* heavily doped GaAs (F-43m) with 3.12% substitution of As by Se ([Se] = 6.9×10²⁰ cm⁻³), periodic array of neutral dopants, at the undoped r2SCAN lattice, no spin-orbit coupling: HSE06 on r2SCAN geometries (remark: not checked against measurements) energy of the conduction valley at L relative to the band edge (undoped host) 0.411 eV, change on doping in the energy of the conduction valley at L relative to the band edge 0.046 eV
* SiGe:Sb (F-43m, [Sb] = 1.5×10²¹ cm⁻³, 6.25% of the Si sublattice), ordered alloy, periodic array of neutral dopants, at the undoped r2SCAN lattice, no spin-orbit coupling: TASK on r2SCAN geometries (remark: not checked against measurements) energy of the conduction valley at L relative to the band edge (undoped host) 0.541 eV, change on doping in the energy of the conduction valley at L relative to the band edge 0.008 eV